monoclinic SrRuO3(O2) (space group P21/m, no. 11) / DFT-r2SCAN / mass per unit volume: 4.94 g/cm³ / energy above the convex hull of competing phases: 148 meV atom⁻¹ / cohesive energy: 4.59 eV/atom
monoclinic Ti2WO7 (space group C2/m, no. 12) / r2SCAN+rVV10 / mass per unit volume: 5.19 g/cm³ / energy above the convex hull of competing phases: 93 meV atom⁻¹ / cohesive energy: 6.68 eV/atom
orthorhombic CaCu3O4 (space group Cmmm, no. 65) / r2SCAN+U+rVV10 / mass per unit volume: 5.17 g/cm³ / energy above the convex hull of competing phases: 75 meV atom⁻¹
triclinic CuZnV2O6 (space group P-1, no. 2) / r2SCAN+U / mass per unit volume: 5.09 g/cm³ / energy above the convex hull of competing phases: 25 meV atom⁻¹